Computed values

sodium-doped ZnO with a dopant concentration of 10^15.9 cm⁻³, annealed at 900 °C after growth at 900 °C, an anion share of 1 and a hydrogen partial pressure of 10^0 bar | VASP (PBEsol) (remark: hydrogen from H2 or its compound with the anion, whichever gives it the lower chemical potential) | electron chemical potential at 300 K 0.255 eV | acceptor level measured from the valence-band edge 0.234 eV | log₁₀(solubility/cm⁻³) 20.43 | dopant supersaturation -1.32 eV